DFT results

1. Rh2NiSn (Fm-3m), (110) surface: r²SCAN specific surface energy 1.57 J m-2
2. Rb<sub>2</sub>Cs<sub>4</sub>O (10-1) surface (P2<sub>1</sub>/m, #11): r²SCAN specific surface energy 0.06 J m-2
3. hexagonal C40 TiSi<sub>2</sub> (10-11) surface: r²SCAN specific surface energy 1.60 J m-2
4. Ga<sub>16</sub>Co<sub>3</sub>Gd<sub>4</sub> (102) surface (P4/mmm, #123): r²SCAN specific surface energy 1.31 J m-2
5. ScGaO3 (P63cm), (11-20) surface: r²SCAN specific surface energy 1.12 J m-2
6. TiZnN<sub>2</sub> (10-11) surface (P3m1, #156): r²SCAN (remark: may be polar) specific surface energy 1.52 J m-2
7. Bi<sub>4</sub>GaIn<sub>3</sub> (210) surface (P-43m, #215): r²SCAN+rVV10 specific surface energy 0.46 J m-2
8. SnCs<sub>2</sub>Te<sub>5</sub> (100) surface (I4/mcm, #140): r²SCAN+rVV10 specific surface energy 0.26 J m-2
9. Co<sub>9</sub>Sc<sub>2</sub>Th (11-23) surface (R-3m, #166): r²SCAN specific surface energy 2.10 J m-2
10. Sc<sub>4</sub>O<sub>4</sub>SeS<sub>2</sub> (010) surface (Pc, #7): r²SCAN specific surface energy 1.43 J m-2
11. CdAg<sub>2</sub>GeS<sub>4</sub> (100) surface (Pna2<sub>1</sub>, #33): r²SCAN specific surface energy 0.28 J m-2
12. wurtzite MgTe (21-30) surface: r²SCAN+rVV10 specific surface energy 0.44 J m-2
13. Pr2Pd4P3 (I-4m2), (114) surface: r²SCAN specific surface energy 1.18 J m-2
14. Er<sub>2</sub>S<sub>3</sub>O<sub>12</sub> (100) surface (Pbcn, #60): r²SCAN specific surface energy 0.51 J m-2
15. InCa (110) surface (I4/mmm, #139): r²SCAN+rVV10 specific surface energy 0.83 J m-2
16. In<sub>9</sub>Co<sub>2</sub>Sr (30-31) surface (P6/mmm, #191), treated as non-magnetic: GGA-PBEsol specific surface energy 0.81 J m-2
17. Al<sub>2</sub>Zn<sub>10</sub>Ca (111) surface (Fmmm, #69): r²SCAN specific surface energy 0.85 J m-2
18. Al<sub>5</sub>NiFe (011) surface (Amm2, #38), treated as non-magnetic: r²SCAN specific surface energy 1.65 J m-2
19. ZnCu<sub>2</sub>GeTe<sub>2</sub>S<sub>2</sub> (010) surface (P1, #1): r²SCAN+rVV10 specific surface energy 0.54 J m-2
20. Sc<sub>3</sub>Sb<sub>2</sub>Se (01-12) surface (P-3m1, #164): r²SCAN specific surface energy 0.53 J m-2
21. Cu<sub>3</sub>Pd<sub>4</sub>La<sub>2</sub> (130) surface (Cmce, #64): r²SCAN specific surface energy 1.20 J m-2
22. Zr<sub>2</sub>N (221) surface (P4<sub>2</sub>/mnm, #136): r²SCAN specific surface energy 2.23 J m-2
23. In<sub>2</sub>SrS<sub>4</sub> (011) surface (Fddd, #70): r²SCAN specific surface energy 0.38 J m-2
24. DyB2C2 (P4/mbm), (001) surface: GGA-PBEsol specific surface energy 1.87 J m-2
25. Cd<sub>2</sub>HgCaSe<sub>4</sub> (102) surface (I-42m, #121): r²SCAN+rVV10 specific surface energy 0.44 J m-2
26. olivine-type Al<sub>2</sub>BeO<sub>4</sub> (100) surface: r²SCAN specific surface energy 2.20 J m-2
27. CoCaIO<sub>6</sub> (10-10) surface (P312, #149), treated as non-magnetic: r²SCAN (remark: may be polar) specific surface energy 1.32 J m-2
28. PbSnO3 (R-3), (0001) surface: r²SCAN+rVV10 specific surface energy 0.13 J m-2
29. GeAsTe<sub>3</sub> (10-1) surface (P2<sub>1</sub>/m, #11): r²SCAN+rVV10 specific surface energy 0.22 J m-2
30. Ga<sub>3</sub>Co<sub>6</sub>Mn<sub>6</sub>Ge (0001) surface (R-3m, #166): r²SCAN specific surface energy 1.83 J m-2
31. CuHf<sub>2</sub>Ge<sub>4</sub> (131) surface (Cmcm, #63): LDA specific surface energy 1.74 J m-2
32. Pt<sub>3</sub>OsSc<sub>4</sub> (214) surface (P4/mmm, #123): r²SCAN specific surface energy 1.76 J m-2